Task: estimate the MACE-MPA-0 (machine-learned potential) result for Rb2Al2PbSn (P4mm).
Answer: elastic stiffness c44 9.24 GPa, ν_H 0.252, isotropic aggregate V_P 2.588 km/s, transverse sound velocity v_t of the polycrystalline aggregate 1.490 km/s and θ_D from the mean sound velocity 152.4 K

Task: estimate the PET-MAD-S 1.6 (machine-learned potential) result for LaCu3Al2 (P6/mmm, #191).
Answer: elastic stiffness c44 62.94 GPa, ν_H 0.293, isotropic aggregate V_P 4.949 km/s, transverse sound velocity v_t of the polycrystalline aggregate 2.677 km/s and θ_D from the mean sound velocity 348.6 K

Task: estimate the SevenNet-l3i5 (machine-learned potential) result for HfTaCSi (R3m, #160).
Answer: elastic stiffness c44 99.46 GPa, ν_H 0.302, isotropic aggregate V_P 4.970 km/s, transverse sound velocity v_t of the polycrystalline aggregate 2.647 km/s and θ_D from the mean sound velocity 358.6 K

Task: estimate the MACE-MPA-0 (machine-learned potential) result for MnAl6Sn2 (P-62m, #189).
Answer: elastic stiffness c44 14.67 GPa, ν_H 0.425, isotropic aggregate V_P 4.096 km/s, transverse sound velocity v_t of the polycrystalline aggregate 1.477 km/s and θ_D from the mean sound velocity 189.3 K

Q: What does HSE12s give for MnPtCoAl (F-43m, #216)?
A: The elastic stiffness c44 is 90.86 GPa, the maximum atom-resolved spin moment is 4.291 μ_B, the ν_H is 0.277, the isotropic aggregate V_P is 4.625 km/s, the transverse sound velocity v_t of the polycrystalline aggregate is 2.568 km/s and the θ_D from the mean sound velocity is 351.9 K.

Task: estimate the PET-OMat-S (machine-learned potential) result for InGa6P3Sb4 (R3m, #160).
Answer: elastic stiffness c44 26.12 GPa, ν_H 0.267, empirical-model Hv 4.205 GPa, isotropic aggregate V_P 4.217 km/s, transverse sound velocity v_t of the polycrystalline aggregate 2.378 km/s and θ_D from the mean sound velocity 263.1 K

Task: estimate the SevenNet-l3i5 (machine-learned potential) result for CrRh2Ni9 (P4/mmm, #123).
Answer: elastic stiffness c44 108.9 GPa, ν_H 0.333, isotropic aggregate V_P 5.694 km/s, transverse sound velocity v_t of the polycrystalline aggregate 2.847 km/s and θ_D from the mean sound velocity 421.0 K

Q: What does r2SCAN give for Co4PtPd2Ni3 (P4mm, #99)?
A: The elastic stiffness c44 is 109.9 GPa, the maximum atom-resolved spin moment is 2.116 μ_B, the ν_H is 0.379, the isotropic aggregate V_P is 5.034 km/s, the transverse sound velocity v_t of the polycrystalline aggregate is 2.220 km/s and the θ_D from the mean sound velocity is 324.4 K.

Q: What does PET-OMat-S (machine-learned potential) give for CoCuO4 (I41md, #109) (cell parameters taken from IrCuO4)?
A: The elastic stiffness c44 is 33.56 GPa, the ν_H is 0.329, the isotropic aggregate V_P is 5.144 km/s, the transverse sound velocity v_t of the polycrystalline aggregate is 2.599 km/s and the θ_D from the mean sound velocity is 395.2 K.

Task: estimate the PBEsol result for TaNi7 (P-6m2, #187).
Answer: elastic stiffness c44 72.65 GPa, ν_H 0.332, isotropic aggregate V_P 5.682 km/s, transverse sound velocity v_t of the polycrystalline aggregate 2.848 km/s and θ_D from the mean sound velocity 425.7 K

Task: estimate the PET-MAD-S 1.6+D3(BJ) (machine-learned potential) result for AgLi2PSe4 (I-42m, #121).
Answer: elastic stiffness c44 14.78 GPa, ν_H 0.344, isotropic aggregate V_P 3.596 km/s, transverse sound velocity v_t of the polycrystalline aggregate 1.756 km/s and θ_D from the mean sound velocity 207.9 K

Task: estimate the MACE-MPA-0 (machine-learned potential) result for Au4Ag4Ge (I4/mmm, #139).
Answer: elastic stiffness c44 30.06 GPa, ν_H 0.411, isotropic aggregate V_P 2.998 km/s, transverse sound velocity v_t of the polycrystalline aggregate 1.166 km/s and θ_D from the mean sound velocity 150.1 K

Q: What does MACE-MPA-0 (machine-learned potential) give for ordered CsBaP0.5As0.5 (P4mm, #99)?
A: The elastic stiffness c44 is 3.49 GPa, the ν_H is 0.274, the isotropic aggregate V_P is 2.311 km/s, the transverse sound velocity v_t of the polycrystalline aggregate is 1.288 km/s and the θ_D from the mean sound velocity is 120.8 K.

Q: What does r2SCAN+rVV10 give for tungsten(VI) oxytetrachloride (I4, #79)?
A: The elastic stiffness c44 is 11.79 GPa and the ν_H is 0.220.

Task: estimate the PBEsol result for CsNa2Au3Sb2 (R-3m, #166).
Answer: elastic stiffness c44 23.16 GPa, ν_H 0.274, isotropic aggregate V_P 2.429 km/s, transverse sound velocity v_t of the polycrystalline aggregate 1.355 km/s, θ_D from the mean sound velocity 149.0 K and median optical transition energy E_med 1.950 eV

Q: What does r2SCAN+rVV10 give for SiP4Se7 (P-3m1, #164)?
A: The elastic stiffness c44 is 17.76 GPa and the ν_H is 0.260.